Simulation summary

elementary step HCOOH* ⟶ CHOH* + O* on a Ru(0001) surface precovered with 2,3-dimethylbutadiene at 1.3 nm⁻², 1.59 nm² cell, dmbd: 2,3-dimethylbutadiene by rev-vdW-DF2 => O-C distance in the transition state (breaking bond) 1.78 Å, magnitude of the transition state's imaginary frequency (rigid slab) 286 cm-1, net Bader charge on the adsorbate in the transition state -0.71 e, zero-point correction to the forward barrier -0.03 eV
Si3N4(10-10) (β phase, NH2: 4.5 nm⁻², NH: 4.5 nm⁻²), C atom (bonded to 3 H and Al; C-Al 2.01 Å; one of 2 alike) of intact adsorbed AlMe3, coverage 0.76 per nm² by PBEsol ΔSCF on r2SCAN+rVV10 geometries (remark: its lab check passed, but had no case like this) => core-level C 1s binding energy (from the vacuum level of the adsorbate-free surface, calibrated to one measured line) 287.51 eV
gas-phase reaction Sc(N(CH3)2)3 + H → Sc(CH3NCH2)(N(CH3)2)2 + H2 by PW6B95-D3(BJ)//ωB97X-D3(BJ) (remark: the same calculation in ωB97M-V missed its lab check on activation energies) => activation enthalpy at 298 K (from separated reactants, doublet path) -42.3 kJ/mol
β-Ga2O3, vanadium at the Ga position, on the Ga site with 6 O neighbours at a mean 2.00 Å, net spin 1 μB at charge +1 and 2 μB at charge 0 by DD-r2SCAN (remark: the host also self-traps holes; such barriers missed their lab check, and real ones can be far lower) => classical capture barrier from the configuration-coordinate curves (hole capture at charge 0) 0.69 eV, Marcus capture barrier (hole capture at charge 0) 0.61 eV
reaction Ir(MeCp)(chd)* → Ir(cyclo[C(CH2)CHCHCHCH])(chd)* + H* on Ir(111) precovered with 5.6 CO per nm², 1.61 nm² cell, chd: 1,3-cyclohexadiene by optB88-vdW//rev-vdW-DF2 (remark: the same calculation in rev-vdW-DF2 missed its lab check on clean surfaces' barriers; it binds differently on the clean surface) => energy of the transition state less that on the clean surface, both relative to the gas 0.16 eV
bare, unpassivated NiSi(010) (space group No. 62, Pnma setting, b shortest), C atom (bonded to 3 H and C; one of 4 alike) of intact adsorbed Zr(NEtMe)4, coverage 0.44 per nm² by RPBE ΔSCF on r2SCAN+rVV10 geometries (remark: its lab check passed, but had no case like this; the thin slab distorts; the surface is metastable, as it has a lower form; partly dissociated, with a bond stretched by over 18%) => core-level C 1s binding energy (from the Fermi level, calibrated to one measured line) 284.64 eV
non-crystalline In–Ga–Zn oxide with [In]:[Ga]:[Zn] = 1:2:1, O atom (neighbours Ga at 1.81 Å (which has 4 O), Zn at 1.87 Å (3 O), In at 2.08 Å (5 O); 2.71 Å from the defect) at an O vacancy (charge 0; the missing O was bonded to 1 In, 1 Ga and 1 Zn; nearest metals Ga at 1.7 Å, In at 1.8 Å, Zn at 1.9 Å, Ga at 3.7 Å and In at 4.0 Å) by LAK on r2SCAN geometries (remark: such values missed their lab check; a learned potential made the glass) => quadrupole coupling C_Q of ¹⁷O 4.90 MHz, field-gradient asymmetry η 0.76
near-interface V_C at SiO2/4H-SiC(11-20), 2.3 Å into the 4H-SiC from interface 1, at a site bonded to 4 Si by HISS (remark: one site in one model; the carrier is trapped on other atoms nearby; involves a charge that breaks a bond of the interface's own; the same calculation in HSE06 missed its lab check) => transition level above valence band of 4H-SiC (+2/+1) 0.28 eV, transition level above valence band of 4H-SiC (+1/0) 1.70 eV, transition level above valence band of 4H-SiC (0/-1) 2.67 eV
O3 adsorbed on GaAs(110) carrying a single OH on every top-layer Ga and a single H on every top-layer As, coverage 0.74 per nm², intact by rev-vdW-DF2//r2SCAN+rVV10 (remark: not checked against measurements; the surface is metastable, as it has a lower form; at best metastable, as a reacted form is lower in r2SCAN+rVV10; a bond of the surface opens) => adsorption energy (negative if bound) -1.72 eV
tetragonal ZrO2:La,Nb (P42/nmc, 6.25% La and 6.25% Nb relative to all cations), clamped to the polar phase's (001) plane at 0% biaxial strain, in its own lowest orientation, one quasi-random Zr28La2Nb2O64 cell by r²SCAN (remark: not checked against measurements) => calculated band gap (counting any defect levels) 3.77 eV
(100) surface of AgCl, reaction Ag* + pyridine(g) → Ag(py)* (py = pyridine) at a top Ag atom (originally bonded to 4 Cl), 1.81 nm² cell by ωB97M-V//r2SCAN+rVV10 (remark: not checked against measurements; the whole slab distorted, so it may not be the real surface) => reaction energy of the ligand's uptake -0.87 eV
cubic GaP, interstitial F, charge -1 by r2SCAN + T-matrix (remark: not checked against measurements; the defect's scattering is probably a little low; a charged defect's resonance can depend on the cell's size) => lowest resonant phonon-scattering frequency (sharp or broad, from the scattering phase shifts) 2.3 THz